Simulation summary

We ran transition-state theory on optB88-vdW//r²SCAN+rVV10 (no better than guessing on published processes) on the initial uptake of MoO2Cl2 after the inhibitor aniline (100 Pa; a layer with a one-molecule gap in each cell wherever it stays) on bare Mo(110) versus 4H-SiC(0001), with one H on each top Si atom (precursor partial pressure 10 Pa) (remark: r2SCAN+rVV10 missed its lab check on sticking probabilities; first steps on ideal surfaces, not a film's selectivity; this approach missed its lab check on selectivity; uptake on Mo(110) may be too high) and found that its log10 of the uptake rate on Mo(110) over that on H-terminated SiC (250 °C) is 12.9.